Simulation summary

* BaAg2OsBr8 (space group P-1, #2): r2SCAN+rVV10 closest Os–Br contact distance 2.45 angstrom, closest Ag–Br contact distance 2.79 angstrom, closest Ba–Br contact distance 3.22 angstrom
* infinite-layer CaCuO2: r2SCAN+U closest Cu–O contact distance 1.92 angstrom, closest Ca–O contact distance 2.49 angstrom
* TaCrRh6 (space group P4/mmm, #123): r2SCAN nearest-neighbour spacing d(Rh–Rh) 2.68 angstrom, closest Cr–Rh contact distance 2.69 angstrom, closest Ta–Rh contact distance 2.71 angstrom
* Fr2TeO2F4 (space group C2/m): r2SCAN closest Te–O contact distance 1.80 angstrom, closest Te–F contact distance 1.96 angstrom, closest Fr–O contact distance 3.23 angstrom
* ErGa3 (space group Pm-3m): r2SCAN closest Er–Ga contact distance 2.97 angstrom
* Sr5Bi2OS (space group P4/mmm, #123): r2SCAN+rVV10 closest Sr–O contact distance 2.44 angstrom, closest Sr–S contact distance 2.88 angstrom, closest Sr–Bi contact distance 3.39 angstrom
* C9H16N3O2P (space group P21): r2SCAN+rVV10 closest C–H contact distance 1.09 angstrom, closest C–O contact distance 1.24 angstrom, closest C–N contact distance 1.36 angstrom, closest C–P contact distance 1.86 angstrom
* TaCo2B2 (space group I4/mmm): r2SCAN nearest-neighbour spacing d(B–B) 1.83 angstrom, closest Co–B contact distance 2.06 angstrom, closest Ta–B contact distance 2.54 angstrom
* Rh3PdSi2 (space group Pmc21): r2SCAN closest Rh–Si contact distance 2.33 angstrom, closest Pd–Si contact distance 2.48 angstrom
* La2Zn2Sn (space group P4/mbm, #127): r2SCAN nearest-neighbour spacing d(Zn–Zn) 2.51 angstrom, closest Zn–Sn contact distance 2.92 angstrom, closest La–Zn contact distance 3.19 angstrom
* dysprosium(III) iodide (space group C2/m, #12): r2SCAN+rVV10 closest Dy–I contact distance 3.02 angstrom
* FeZn5 (space group Cm, #8): r2SCAN closest Fe–Zn contact distance 2.55 angstrom, nearest-neighbour spacing d(Zn–Zn) 2.59 angstrom
* Ti5TaPt2 (space group P-4m2, #115): r2SCAN closest Ti–Ta contact distance 2.52 angstrom, nearest-neighbour spacing d(Ti–Ti) 2.53 angstrom, closest Ti–Pt contact distance 2.81 angstrom
* K2LiSbI6 (space group R3, #146): r2SCAN+rVV10 closest Li–I contact distance 2.92 angstrom, closest Sb–I contact distance 3.01 angstrom, closest K–I contact distance 3.46 angstrom
* Ti2ZnIn2 (space group Cmmm, #65): r2SCAN closest Ti–Zn contact distance 2.75 angstrom, nearest-neighbour spacing d(In–In) 2.96 angstrom
* Cs3Sr2CaCl9 (space group P-3m1, #164): r2SCAN+rVV10 closest Ca–Cl contact distance 2.68 angstrom, closest Sr–Cl contact distance 2.81 angstrom, closest Cs–Cl contact distance 3.90 angstrom
* Au2HfBr6 (space group C2/c, #15): r2SCAN+rVV10 closest Au–Br contact distance 2.44 angstrom, closest Hf–Br contact distance 2.47 angstrom
* AuI2 (space group C2/m, #12): r2SCAN+rVV10 closest Au–I contact distance 2.74 angstrom
* Ca3SiN (space group Pm-3m): r2SCAN closest Ca–N contact distance 2.39 angstrom, closest Ca–Si contact distance 3.38 angstrom
* Cs2CuAs (space group Cmcm, #63): r2SCAN+rVV10 closest Cu–As contact distance 2.32 angstrom, closest Cs–Cu contact distance 3.57 angstrom
* MgHfPd6 (space group P4/mmm, #123): r2SCAN closest Hf–Pd contact distance 2.79 angstrom, nearest-neighbour spacing d(Pd–Pd) 2.79 angstrom, closest Mg–Pd contact distance 2.80 angstrom
* La2B3Cl (space group P-6m2): r2SCAN nearest-neighbour spacing d(B–B) 1.65 angstrom, closest La–B contact distance 2.70 angstrom, closest La–Cl contact distance 3.13 angstrom
* Na3Li3MnCl8 (space group R-3m, #166): r2SCAN+U closest Mn–Cl contact distance 2.55 angstrom, closest Li–Cl contact distance 2.61 angstrom, closest Na–Cl contact distance 2.76 angstrom
* SrYNiO4 (space group I4mm): r2SCAN+U closest Ni–O contact distance 1.88 angstrom, closest Y–O contact distance 2.24 angstrom, closest Sr–O contact distance 2.36 angstrom
* ZrCuGa (space group Imm2): r2SCAN closest Cu–Ga contact distance 2.42 angstrom, closest Zr–Cu contact distance 2.85 angstrom, closest Zr–Ga contact distance 2.88 angstrom
* TiCuGeAs (space group P4/nmm, #129): r2SCAN closest Cu–As contact distance 2.50 angstrom, nearest-neighbour spacing d(Ge–Ge) 2.55 angstrom, closest Ti–As contact distance 2.69 angstrom
* Ba3Ga2Al4 (space group P-6m2, #187): r2SCAN nearest-neighbour spacing d(Al–Al) 2.62 angstrom, closest Ga–Al contact distance 2.62 angstrom, nearest-neighbour spacing d(Ga–Ga) 2.62 angstrom, closest Ba–Ga contact distance 3.62 angstrom, closest Ba–Al contact distance 3.65 angstrom
* Li4Ni3Co3O12 (space group P-1, #2): r2SCAN+U closest Co–O contact distance 1.85 angstrom, closest Ni–O contact distance 1.87 angstrom, closest Li–O contact distance 2.01 angstrom
* Cs3La2Br9 (space group R-3c, #167): r2SCAN+rVV10 closest La–Br contact distance 2.84 angstrom, closest Cs–Br contact distance 3.76 angstrom
* CuNbS3 (space group Pnma): r2SCAN closest Cu–S contact distance 2.26 angstrom, closest Nb–S contact distance 2.29 angstrom
* Pd2Pt8In (space group C2/m, #12): r2SCAN closest Pd–Pt contact distance 2.74 angstrom, nearest-neighbour spacing d(Pt–Pt) 2.75 angstrom, closest Pt–In contact distance 2.78 angstrom
* La8RhAg2 (space group C2/m, #12): r2SCAN closest La–Rh contact distance 2.73 angstrom, closest La–Ag contact distance 3.12 angstrom, nearest-neighbour spacing d(La–La) 3.41 angstrom